Simulation summary

Crystal  Symmetry  Method  Result
Ac6PuO12  R-3  r2SCAN shifted to the HSE06 gap  calculated onset energy in excess of the band gap E_g 0.69 eV; direct absorption onset at α = 10 μm⁻¹ 4.03 eV; coefficient of direct absorption for 589 nm light 0.00 per μm; photovoltaic efficiency limit of a 0.5 μm film from direct optical transitions 2.6 %
Hf5In2  C2/m  r2SCAN meta-GGA  electron occupation of the 5d subshell per hafnium atom 3.0; DOS-weighted average of E − E_F over occupied Hf 5d states -1.66 eV; electron occupation of the 5s subshell per indium atom 1.1; DOS-weighted average of E − E_F over occupied In 5s states -6.22 eV; electron occupation of the 5p subshell per indium atom 2.4; DOS-weighted average of E − E_F over occupied In 5p states -2.84 eV
Ca2AsAt  R-3m  r2SCAN + SOC  VB spin splitting 0.00 meV; VB spin-splitting coefficient α 0.00 eV Å; energy separation of the spin-split conduction bands 0.00 meV; linear spin-splitting coefficient of the conduction band 0.00 eV Å
Ca5Pd6In  Immm  r2SCAN meta-GGA  plasma energy 4.24 eV; Fermi velocity v_F (rms) 6.47 ×10⁵ m/s; bulk resistivity × electron mean free path 18.7 ×10⁻¹⁶ Ω m²; minimum unscreened plasma frequency 3.93 eV; maximum plasma frequency 4.46 eV; product of resistivity and electron mean free path along the most favourable axis 16.8 ×10⁻¹⁶ Ω m²